{"compound": "Sn3Si3GeC3", "space_group": "Cm", "method": "DFT-PBEsol", "remark": "doubtful: the cell and its end members may not have kept one structure", "energy of mixing from Sn3Si4C3 and Sn3Ge4C3 in the Cm structure [meV/atom]": 39.60}